Crystal; Space group; Case; Functional; Result
AlB₂N₂P; P3m1, trigonal; under biaxial strain of -3% in the (0001) plane, other dimensions fixed; DFT-LDA; "energy relative to the unstrained cell 28.18 meV/atom; mean in-plane stress, positive in tension -16.91 GPa"
2H-silicon carbide; -; (0001) biaxial strain, ε = +1%; PBEsol+D3(BJ); "energy relative to the unstrained cell 3.859 meV/atom; mean in-plane stress, positive in tension 5.893 GPa"
cubic aluminum phosphide; -; (110) biaxial strain, ε = -0.8%; WC; "energy relative to the unstrained cell 1.478 meV/atom; mean in-plane stress, positive in tension -1.406 GPa"
magnesium silicide; Fm3̄m, cubic; under uniaxial strain of +3% in the [111] direction, other dimensions fixed; RPBE; "energy relative to the unstrained cell 6.318 meV/atom; uniaxial stress, positive in tension 2.960 GPa"